We ran DFT (r2SCAN) on AlCoH5Li [P4/nmm] and found that its theoretical density is 2.93 g/cm³ and its cohesive energy (E_coh) is 2.93 eV atom⁻¹.